{"compound": "TiSc3N4", "space_group": "Pm-3m, no. 221", "method": "GGA-PBEsol", "remark": "doubtful: it includes the strain energy of another functional's geometry", "E_mix (ref. ScN and TiN, both Fm-3m) [meV atom⁻¹]": 12.16}